Simulation summary

* reaction NbH3Cp2(g) + 4 SiH2Cl2(g) → NbSi2(s) + 2 SiCl2(g) + 5 C2H2(g) + 7/2 H2(g) + 4 HCl(g): CCSD(T) with measured sublimation enthalpies and rev-vdW-DF2's formation energy of the solid ΔH(298 K) of reaction 14.32 eV
* reaction Rh(EtCp)(cod)(g) + 81/2 O3(g) → Rh(s) + 15 CO2(g) + 81/2 O2(g) + 21/2 H2O(g), cod: 1,5-cyclooctadiene: ωB97M(2) with measured sublimation enthalpies (remark: the same calculation in ωB97M-V missed its lab check) ΔH(298 K) of reaction -162.15 eV
* balanced reaction Mo(CH2CHCH2)4(g) + 12 O2(g) ⟶ Mo(s) + 10 H2(g) + 12 CO2(g): CCSD(T) with measured sublimation enthalpies ΔH(298 K) of reaction -52.45 eV
* reaction Ni(iPr-dad)2(g) + Al(CH3CH(CH2)CH3)3(g) → NiAl(s) + 8 CH3CCH(g) + 4 HCN(g) + 23/2 H2(g), iPr-dad: 1,4-diisopropyl-1,4-diazabutadiene: ωB97M-V with measured sublimation enthalpies and rev-vdW-DF2's formation energy of the solid (remark: this method missed its lab check) ΔH(298 K) of reaction 22.83 eV
* the reaction 3 MoCl5(g) + SiCl4(g) + 19/2 H2(g) → Mo3Si(s) + 19 HCl(g): ωB97M-V with measured sublimation enthalpies and rev-vdW-DF2's formation energy of the solid (remark: this method missed its lab check) ΔH(298 K) of reaction -1.57 eV
* reaction Ru(Me-amd)2(CO)2(g) + 2 Al(CH3)3(g) → Ru(s) + 2 Al(Me-amd)(CH3)2(g) + C2H6(g) + 2 CO(g), Me-amd: N,N'-dimethylacetamidinate: CCSD(T) with measured sublimation enthalpies ΔH(298 K) of reaction -2.57 eV
* the reaction Mo(N(CH3)2)4(g) + 4 SiH3Cl(g) → MoSi2(s) + 4 CH3NCH2(g) + 2 SiCl2(g) + 8 H2(g): ωB97M-V with measured sublimation enthalpies and rev-vdW-DF2's formation energy of the solid (remark: this method missed its lab check) ΔH(298 K) of reaction 2.92 eV
* reaction 2 Ru(dmbd)(CO)3(g) + 3 SiH2I2(g) → Ru2Si3(s) + 6 C2H2(g) + 6 CO(g) + 7 H2(g) + 3 I2(g), dmbd: 2,3-dimethylbutadiene: ωB97M-V with measured sublimation enthalpies and rev-vdW-DF2's formation energy of the solid (remark: this method missed its lab check) ΔH(298 K) of reaction 17.53 eV
* Ir(s) growth from the gas-phase reactants Ir(CH2CHCH2)3 + 9 HCOOH with 18 CO and 33/2 H2 as gaseous by-products: CCSD(T) with measured sublimation enthalpies ΔH(298 K) of reaction 11.88 eV
* the reaction Co(CO)3(NO)(g) + Si2H6(g) → CoSi2(s) + 3 CO(g) + 3 H2(g) + NO(g): ωB97M-V with measured sublimation enthalpies and rev-vdW-DF2's formation energy of the solid (remark: this method missed its lab check) ΔH(298 K) of reaction -1.40 eV
* reaction 3 Rh(CH2CHCH2)(CO)2(g) + 4 SiH3CH3(g) → Rh3Si4(s) + 13/3 CH3CHCH2(g) + 6 CO(g) + 13/2 H2(g): ωB97M-V with measured sublimation enthalpies and rev-vdW-DF2's formation energy of the solid (remark: this method missed its lab check) ΔH(298 K) of reaction -4.09 eV
* 1:1 reaction of gaseous Ni(PF3)4 and SiH2I2 yielding solid NiSi plus 4 PF3 and 2 HI in the gas phase: ωB97M(2) with measured sublimation enthalpies and rev-vdW-DF2's formation energy of the solid (remark: the same calculation in ωB97M-V missed its lab check) ΔH(298 K) of reaction 3.84 eV
* reaction Ru(EtCp)2(g) + 1/2 [Al(N(CH3)2)3]2(g) → RuAl(s) + 47/20 cyclo[C(CHCH3)CHCHCHCH](g) + 11/20 CH3NCH2(g) + 49/20 HCN(g) + 6 H2(g): ωB97M(2) with measured sublimation enthalpies and rev-vdW-DF2's formation energy of the solid (remark: the same calculation in ωB97M-V missed its lab check) ΔH(298 K) of reaction 9.32 eV
* reaction Ni(Me-amd)2(g) + Si2H6(g) → NiSi2(s) + HMe-amd(g) + CH3NCCH2(g) + CH2NH(g) + 3 H2(g), HMe-amd: N,N'-dimethylacetamidine, Me-amd: N,N'-dimethylacetamidinate: ωB97M-V with measured sublimation enthalpies and rev-vdW-DF2's formation energy of the solid (remark: this method missed its lab check) ΔH(298 K) of reaction -0.34 eV
* the reaction Ru(C6H6)(chd)(g) + 6 AlH3(N(CH3)3)(g) → RuAl6(s) + 2 C6H6(g) + 6 N(CH3)3(g) + 10 H2(g), chd: 1,3-cyclohexadiene: ωB97M(2) with measured sublimation enthalpies and rev-vdW-DF2's formation energy of the solid (remark: the same calculation in ωB97M-V missed its lab check) ΔH(298 K) of reaction -1.65 eV
* reaction TiCl4(g) + Si2Cl6(g) + 5 H2(g) → TiSi2(s) + 10 HCl(g): ωB97M(2) with measured sublimation enthalpies and rev-vdW-DF2's formation energy of the solid (remark: the same calculation in ωB97M-V missed its lab check) ΔH(298 K) of reaction 6.60 eV
* reaction TaBr5(g) + 9/2 SiH4(g) → TaSi2(s) + 5/2 SiBr2(g) + 9 H2(g): ωB97M(2) with measured sublimation enthalpies and rev-vdW-DF2's formation energy of the solid (remark: the same calculation in ωB97M-V missed its lab check) ΔH(298 K) of reaction 1.90 eV
* the reaction WBr5(g) + 9/2 SiH4(g) → WSi2(s) + 5/2 SiBr2(g) + 9 H2(g): ωB97M-V with measured sublimation enthalpies and rev-vdW-DF2's formation energy of the solid (remark: this method missed its lab check) ΔH(298 K) of reaction -1.68 eV
* reaction Pt(CH3)2(cod)(g) + 1/2 Si2H6(g) → PtSi(s) + 5 C2H2(g) + 11/2 H2(g), cod: 1,5-cyclooctadiene: CCSD(T) with measured sublimation enthalpies and rev-vdW-DF2's formation energy of the solid ΔH(298 K) of reaction 8.91 eV
* the reaction 2 Ir(Me-amd)(CO)2(g) + 11 AlH3(N(CH3)3)(g) → Ir2Al9(s) + 2 AlH2(Me-amd)(g) + 11 N(CH3)3(g) + 4 CO(g) + 29/2 H2(g), Me-amd: N,N'-dimethylacetamidinate: CCSD(T) with measured sublimation enthalpies and rev-vdW-DF2's formation energy of the solid ΔH(298 K) of reaction -4.31 eV
* reaction 3 [AlH(CH3)2]2(g) + 1/2 [ScCl3]2(g) → Al3Sc(s) + 3 Al(CH3)2Cl(g) + 6 CH4(g): ωB97M-V with measured sublimation enthalpies and rev-vdW-DF2's formation energy of the solid (remark: this method missed its lab check) ΔH(298 K) of reaction -1.92 eV
* reaction TiCpCl3(g) + 3 Al(CH3)3(g) + 9/2 H2(g) → TiAl(s) + AlCp(g) + AlCl3(g) + 9 CH4(g): ωB97M-V with measured sublimation enthalpies and rev-vdW-DF2's formation energy of the solid (remark: this method missed its lab check) ΔH(298 K) of reaction -4.44 eV
* reaction 3 IrCl(CO)3(g) + 13/2 SiH3N(CH3)2(g) → Ir3Si5(s) + 13/2 CH3NCH2(g) + 3/2 SiCl2(g) + 9 CO(g) + 13 H2(g): ωB97M(2) with measured sublimation enthalpies and rev-vdW-DF2's formation energy of the solid (remark: the same calculation in ωB97M-V missed its lab check) ΔH(298 K) of reaction 8.81 eV
* the reaction Cu(dmap)2(g) → Cu(s) + 2 CH3N(CH3)CH2C(CH3)O(g) + H2(g), dmap: 1-dimethylamino-2-propoxide: ωB97M-V with measured sublimation enthalpies (remark: this method missed its lab check) ΔH(298 K) of reaction 0.30 eV